Simulation summary

P-3m1 Mg(OH)2(0001)/ML MoS2 interface; r2SCAN+rVV10 (remark: this method missed its lab check); film material's bulk static relative permittivity normal to the interface: 4.10; bulk high-frequency dielectric constant of the film material along the film normal: 2.56
Pnma YAlO3(100) on Fm-3m Ag(110); r2SCAN+rVV10 (remark: this method missed its lab check); film material's bulk static relative permittivity normal to the interface: 16.0; bulk high-frequency dielectric constant of the film material along the film normal: 3.89
R-3c AlF3(11-20)/Fm-3m Ag(110) interface; r2SCAN+rVV10 (remark: this method missed its lab check); film material's bulk static relative permittivity normal to the interface: 4.74; bulk high-frequency dielectric constant of the film material along the film normal: 1.98
P-3m1 Mg(OH)2(0001)/ML MoTe2 interface; r2SCAN+rVV10 (remark: this method missed its lab check); film material's bulk static relative permittivity normal to the interface: 4.10; bulk high-frequency dielectric constant of the film material along the film normal: 2.56
P3221 SiO2(10-10)/Im-3m W(110) interface; r2SCAN+rVV10 (remark: this method missed its lab check); film material's bulk static relative permittivity normal to the interface: 4.51; bulk high-frequency dielectric constant of the film material along the film normal: 2.43
Pbam PbZrO3(001) (distorted by relaxation)/P-6m2 WN(10-12) interface; r2SCAN+rVV10 (remark: this method missed its lab check); film material's bulk static relative permittivity normal to the interface: 89.1; bulk high-frequency dielectric constant of the film material along the film normal: 5.72